Simulation summary

## TiNiSi4 (R-3m)
SevenNet-l3i5 (machine-learned potential) results
volume: 15.0 A^3/atom

## rhombohedral Cd$_2$I$_3$Cl (R-3m), two-dimensional crystal, 2 monolayers
r²SCAN+D3(BJ) results
conduction band minimum below the vacuum level: 4.09 eV